| Formula | Symmetry | Case | Method | Remark | Result |
|---|---|---|---|---|---|
| bare Ru(0001) | - | reaction Ti(NMe2)4 → Ti(NMe2)3* + NMe2* (Ti(NMe2)4 = tetrakis(dimethylamido)titanium) at a full inhibitor layer of (dimethylamino)trimethylsilane (bound by SiMe3(NMe2) → SiC5H14N* + ½ H2; 1.9 per nm²), 1.57 nm² cell | r²SCAN+rVV10 | not checked against measurements; the inhibitors move aside, over an unknown barrier | reaction energy (from the separated reactants to the adsorbed products) -0.30 eV |
| adsorbate-free Ir (111) facet | - | C atom (in C10H8Ru; bonded to 2 C and Ru, and to Ir of the surface; one of 2 alike) of reacted RuCp2 (split into C10H8Ru (on Ir) and 2 × H (on Ir)), at a coverage of 0.98/nm² | RPBE ΔSCF on r²SCAN+rVV10 geometries | not checked against measurements; other products may be lower | core-level C 1s binding-energy shift (relative to C bonded to H, 2 C and Ru in gaseous RuCp2, after adding the adsorbate-free surface's work function) -0.34 eV |
| reaction ScCp3(g) + 6 Al(CH3)3(g) → Al3Sc(s) + 3 AlCp(g) + 18 CH3(g) | - | - | RPBE//rev-vdW-DF2 | this method missed its lab check, putting depositions too far uphill | electronic reaction energy 32.90 eV; reaction free energy with each gas at 1 bar (200 °C) 22.29 eV; reaction free energy with each gas at 1 bar (300 °C) 20.42 eV; reaction free energy with each gas at 1 bar (400 °C) 18.58 eV |
| a-InGaO (In:Ga = 1:1) | - | O atom (bonded to 1 In and 2 Ga at 1.82 to 2.44 Å), defect-free quenched configuration #4 | r2SCAN | such values missed their lab check; a learned potential made the glass | quadrupole coupling C_Q of ¹⁷O 5.10 MHz; field-gradient asymmetry η 0.51 |
| anatase TiO2 | I41/amd | Fe on Ti's site, charge -2, spin 2, about D2d symmetry, nucleus: Ti with 6 O at 1.87 to 2.02 Å, 3.02 Å from the atom with the most spin, mean of 4 alike | HSE06 | not checked against measurements | quadrupole coupling eQVzz/h of ⁴⁷Ti 3.87 MHz; field-gradient asymmetry η 0.68 |
| α-cristobalite SiO2(101) surface with 4.9 single silanols/nm² | - | etch step (*O)2HfF2 + HCl(g) → (*O)HfClF2···*OH (HCl adding across the Hf-O back bond; once the site has reacted with 1 HF; Hf in place of the reacting Si atom; the site also has a dative bond to *OH), 1.63 nm² surface cell | rev-vdW-DF2//r²SCAN+rVV10 | r2SCAN+rVV10 missed its lab check on barriers | activation barrier (from the adsorbed state) 0.19 eV; transition-state energy (relative to the separated reactants) -0.19 eV; reverse barrier 0.26 eV; overall barrier (largest rise from any state to a later one) 0.19 eV |
| H–Cr pair (neutral atoms, isolated) | - | lowest electronic state found, interaction energy divided by the bare nuclear Coulomb repulsion | scalar-relativistic r²SCAN | not checked against measurements | screening function (0.05 Å apart) 0.704; screening function (0.07 Å apart) 0.627; screening function (0.1 Å apart) 0.532; screening function (0.125 Å apart) 0.471; screening function (0.15 Å apart) 0.422; screening function (0.2 Å apart) 0.344 |
| O-deficient orthorhombic Pca2_1 HfO2 with uncompensated vacancies on 3.12% of the O sites | - | (111) thin film biaxially strained by +2%, Hf32O62 simulation cell | r²SCAN+rVV10 | - | effective coordination number of Hf 6.5; mean bond length of Hf 2.138 Å; effective coordination number of O 3.4; mean bond length of O 2.138 Å |
| gas-phase reaction TaF4(OSiMe3) → TaF4 + OSiMe3 | - | - | ωB97M(2)//PBE0-D3(BJ) | not checked against measurements | bond dissociation enthalpy at 298 K 530.6 kJ/mol |
| amorphous indium gallium zinc oxide with an atomic ratio of In:Ga:Zn = 3:1:1 | - | Zn atom (bonded to 4 O; 2.75 Å from the defect) at an O vacancy (charge 0; the missing O was bonded to 2 In and 1 Zn; nearest metals In at 1.3 Å, In at 2.2 Å, Zn at 2.8 Å, Ga at 3.2 Å and In at 3.5 Å) | r2SCAN | not checked against measurements; a learned potential made the glass; includes a lasting rearrangement of the glass; with the core hole its sign may differ | initial-state Zn 1s binding-energy shift (relative to its element's mean in the defect-free film) 0.33 eV; initial-state Zn 1s binding-energy shift (relative to the same atom without the defect) 0.30 eV |
| gaseous CHFCl2 | - | name: dichlorofluoromethane | ωB97M-V//ωB97X-D3(BJ) | not checked against measurements; spin-contaminated; not a one-electron transition, so may not be a spectrum's first strong band | anion vertical detachment energy (the anion is in loosely held pieces) 4.08 eV |
| MoCl5* dissociation to MoCl4* + Cl* on CH3/Mo(110) with 3.6 CH3 species/nm² | - | surface cell area 1.12 nm² | r²SCAN+rVV10//rev-vdW-DF2 | the same calculation in rev-vdW-DF2 missed its lab check on clean surfaces' barriers; the saddle has no imaginary mode on a rigid slab; the layer rearranges into a higher form than its reference, and a lower one may exist | energy of the transition state relative to the gas-phase reactant -6.51 eV |
| a-InZnO (In:Zn = 1:3) | - | O atom (neighbours Zn at 1.92 Å (which has 4 O), Zn at 1.94 Å (4 O), In at 2.05 Å (3 O); 2.83 Å from the defect) at an O vacancy (charge +1; the missing O was bonded to 2 In and 2 Zn; nearest metals In at 1.8 Å, In at 2.3 Å, Zn at 2.5 Å, Zn at 2.9 Å and Zn at 2.9 Å) | LAK on r²SCAN geometries | a learned potential made the glass; it may ionize in a larger cell; this form is never the stable one in HSE06 | net s spin on the atom (in its PAW sphere) 0.008 electrons; net p spin on the atom (in its PAW sphere) 0.102 electrons |
| reaction [Au(H2O)4]³⁺ + C6H4N3⁻ ⇌ [Au(C6H5N3)(OH)(H2O)2]²⁺ + H2O in aqueous solution | - | ligand, in any protonation state: benzotriazole | ωB97M-V/SMD//B3LYP-D4 with 12 explicit outer waters plus a DLPNO-CCSD(T) correction found without them | the same calculation in ωB97M-V/SMD missed its lab check; the method's mean absolute error on like measurements is 2.3 log units | log10 of the binding constant at 25 °C 22.3 |
| a-GaZnO (Ga:Zn = 1:1) | - | O atom (bonded to 2 Ga and 1 Zn; 2.94 Å from the defect) at an O vacancy holding one H (charge +1; as H on metal; the missing O was bonded to 3 Ga; nearest metals Ga at 1.7 Å, Ga at 2.0 Å, Ga at 2.7 Å, Zn at 3.2 Å and Zn at 3.2 Å) | r2SCAN | not checked against measurements; a learned potential made the glass; without the cell's charged background, about 0.2 eV higher per unit of positive charge; with the core hole its sign may differ | initial-state O 1s binding-energy shift (relative to its element's mean in the defect-free film) 0.34 eV; initial-state O 1s binding-energy shift (relative to the same atom without the defect) 0.03 eV |
| Rh–Bi pair (neutral atoms, isolated) | - | unrestricted formalism, lowest electronic state obtained | scalar-relativistic r²SCAN | - | net number of unpaired spins (0.4 Å apart) 0.00; net number of unpaired spins (0.45 Å apart) 0.00; net number of unpaired spins (0.5 Å apart) 2; net number of unpaired spins (0.7 Å apart) 2; net number of unpaired spins (0.8 Å apart) 2; net number of unpaired spins (0.9 Å apart) 2 |